Crystal	Case	Functional	Remark	Ionization energy averaged over both surfaces [eV]	E$_{ea}$ averaged over the two sides [eV]	Theoretical band gap (counting any surface states) [eV]
free-standing (100) slab of antipolar orthorhombic (Pbca) HfO$_{2}$ with 6 cation layers	indexed on a 10.0 × 5.2 × 5.0 Å cell, with 1 × (3 O replaced by 2 N) on each face per 26 Å² cell	r2SCAN+rVV10	not checked against measurements; the k-mesh can miss a band edge	6.60	3.27	3.33
freestanding ZrO$_{2}$ membrane with (101) faces and 8 cation layers, derived from the centrosymmetric Pbcn polymorph	indexed on a 5.0 × 5.6 × 5.2 Å cell, with 3 H2O taken up on each face per 41 Å² cell	one-shot HSE06 on r2SCAN+rVV10 orbitals and geometries	not checked against measurements; the Pbcn crystal isn't quite a minimum; sensitive to the arrangement of H; the k-mesh can miss a band edge	7.27	1.20	6.07
free-standing Hf$_{0.5}$Zr$_{0.5}$O$_{2}$ slab (parent phase: polar orthorhombic Pca21, orientation: (010), cation layers: 6)	polar axis c, Hf and Zr in alternate planes, at +1.5% biaxial strain, bare	one-shot HSE06 on r2SCAN+rVV10 orbitals and geometries	not checked against measurements; it may have no barrier to the lower form; only metastable; the k-mesh can miss a band edge	8.14	2.90	5.25